[PBEsol] Ba2SrEuPd4Zn4 in No. 12: mean bond length at the Sr site for 12-fold coordination = 3.197 angstrom, mean bond length at the Eu site for 12-fold coordination = 3.168 angstrom